DFT results

At the r²SCAN+rVV10 level, a surface Al atom (bonded to 3 O, and to F of the adsorbate; 0.5 Å above the adsorbate-free surface's top heavy atom) beside reacted HF (split into F (on Al) and H (on O)) on bare α-Al2O3(0001) (coverage 0.73 per nm²) (remark: other products may be lower) shows a shortest Al–O bond length of 1.72 angstrom, a distance from Al to its farthest bonded O neighbor of 1.88 angstrom and a r(Al_surf–F_ads) of 1.66 angstrom.